Computed values

When wurtzite Al0.83Sc0.17N with Y on 16.7% of the cation sites (stress-free, one quasi-random Al32Sc8Y8N48 cell, uniform polarization reversal through the layered hexagonal structure) is calculated with r²SCAN+rVV10, the half the switched polarization along c is 107.6 μC/cm², the mean anion displacement between the two polarization states, relative to the cations is 1.078 angstrom and the effective charge per anion over the polarization reversal path is -2.99 e.
We ran DFT-r2SCAN on w-Al<sub>0.75</sub>Sc<sub>0.25</sub>N with mutually compensating cation and nitrogen vacancies (4.17% and 4.17% of the respective sublattices) (zero pressure, single Al<sub>34</sub>Sc<sub>12</sub>N<sub>46</sub> SQS realization, uniform (no nucleation or domain walls) switching through the layered hexagonal structure) and found that its half the switched polarization along c is 95.6 μC/cm².
We ran DFT-PBEsol on Ga<sub>0.75</sub>Sc<sub>0.25</sub>N (wurtzite), O content 12.5% of anion sites, compensating cation vacancies 4.17% of cation sites (zero pressure, single Ga<sub>34</sub>Sc<sub>12</sub>N<sub>42</sub>O<sub>6</sub> SQS realization, uniform (no nucleation or domain walls) switching through the layered hexagonal structure) and found that its half the switched polarization along c is 109.8 μC/cm².
We ran DFT-PBEsol on wurtzite Al<sub>0.67</sub>Sc<sub>0.33</sub>N alloyed with Ga at 16.7% of the cation sites (ε = -3% (biaxial), (0001) film, Al<sub>24</sub>Sc<sub>16</sub>Ga<sub>8</sub>N<sub>48</sub> SQS supercell, collective wurtzite-to-wurtzite inversion via the layered-hexagonal geometry) and found that its half the switched polarization along c is 129.9 μC/cm².
We ran DFT-PBEsol on wurtzite AlN with Ga on 66.7% of the cation sites (stress-free, one quasi-random Ga32Al16N48 cell, uniform polarization reversal through the layered hexagonal structure) and found that its half the switched polarization along c is 134.7 μC/cm².
When wurtzite AlN with Sc on 33.3% of the cation sites ((0001) film at 0% biaxial strain, one quasi-random Al32Sc16N48 cell, uniform polarization reversal through the layered hexagonal structure) is calculated with DFT-PBEsol, the half the switched polarization along c is 108.4 μC/cm².
When wurtzite Ga<sub>0.75</sub>Sc<sub>0.25</sub>N alloyed with Y at 4.17% of the cation sites (zero pressure, single Ga<sub>34</sub>Sc<sub>12</sub>Y<sub>2</sub>N<sub>48</sub> SQS realization, uniform (no nucleation or domain walls) switching through the layered hexagonal structure) is calculated with DFT-r2SCAN, the half the switched polarization along c is 117.3 μC/cm².
When wurtzite Al0.67Sc0.33N with B on 16.7% of the cation sites (stress-free, one quasi-random Al24Sc16B8N48 cell, uniform polarization reversal through the layered hexagonal structure) is calculated with r²SCAN+rVV10, the half the switched polarization along c is 102.6 μC/cm², the mean anion displacement between the two polarization states, relative to the cations is 0.927 angstrom and the effective charge per anion over the polarization reversal path is -3.00 e.
When Pca2₁ ZrO<sub>2</sub> with 6.25% Y on cation sites and compensating vacancies on 1.56% of O sites, dopants filling adjacent cation planes perpendicular to the b axis in turn (zero stress, Zr<sub>30</sub>Y<sub>2</sub>O<sub>63</sub> supercell, homogeneous polarization switching via the tetragonal phase) is calculated with DFT-PBEsol, the half the switched polarization along c is 48.7 μC/cm².
We ran DFT-PBEsol on wurtzite Al<sub>0.83</sub>Sc<sub>0.17</sub>N alloyed with Y at 2.08% of the cation sites (zero pressure, single Al<sub>39</sub>Sc<sub>8</sub>YN<sub>48</sub> SQS realization, uniform (no nucleation or domain walls) switching through the layered hexagonal structure) and found that its half the switched polarization along c is 121.4 μC/cm².
When wurtzite GaN with Y on 16.7% of the cation sites ((0001) film at +2% biaxial strain, one quasi-random Ga40Y8N48 cell, uniform polarization reversal through the layered hexagonal structure) is calculated with DFT-PBEsol, the half the switched polarization along c is 111.3 μC/cm².
We ran DFT (LDA) on wurtzite AlN alloyed with Sc at 20.8% of the cation sites (zero pressure, single Al<sub>38</sub>Sc<sub>10</sub>N<sub>48</sub> SQS realization, uniform (no nucleation or domain walls) switching through the layered hexagonal structure) and found that its half the switched polarization along c is 120.9 μC/cm².